## intermetallic NiAu5 (Cmmm, No. 65)
r²SCAN results
lowest optical phonon at the zone centre (negative if imaginary): 65.15 cm⁻¹

## LaYO4 (lanthanum yttrium oxide) (Cm, No. 8)
GGA-PBEsol results
lowest optical phonon at the zone centre (negative if imaginary): 118.2 cm⁻¹
mean electronic relative permittivity: 4.427
mean lattice thermal conductivity at 300 K: 8.087 W/(m K)
mean lattice thermal conductivity at 300 K with a single isotope of each element: 8.089 W/(m K)
long-wavelength refractive index (mean over directions): 2.104